GGA-PBEsol predicts that CdS3Zn2 (No. 36) (remark: doubtful: it includes the strain energy of another functional's geometry) has an energy of mixing ΔE_mix (reference states: CdS and ZnS, both in space group P63mc) of 2.824 meV atom⁻¹.